Q: What does RPBE//rev-vdW-DF2 give for the reaction Co(CO)3(NO)(g) + 2 SiH3N(CH3)2(g) → CoSi2(s) + HN(CH3)2(g) + HCN(g) + 4 CO(g) + 7/2 H2(g) + NH3(g) (remark: this method missed its lab check, putting depositions too far uphill)?
A: The ΔE<sub>elec</sub> of reaction is 2.02 eV, the reaction free energy at 200 °C with each gas at 1 bar is -3.14 eV, the reaction free energy at 300 °C with each gas at 1 bar is -4.10 eV and the reaction free energy at 400 °C with each gas at 1 bar is -5.05 eV.

Task: estimate the optB88-vdW//rev-vdW-DF2 result for the reaction Ir(MeCp)(chd)(g) + 6 HCOOH(g) → Ir(s) + C6H6(g) + 12 CO(g) + 21/2 H2(g) (chd: 1,3-cyclohexadiene) (remark: this method missed its lab check, putting depositions too far uphill).
Answer: ΔE<sub>elec</sub> of reaction 12.84 eV, reaction free energy at 200 °C with each gas at 1 bar -0.81 eV, reaction free energy at 300 °C with each gas at 1 bar -3.09 eV and reaction free energy at 400 °C with each gas at 1 bar -5.38 eV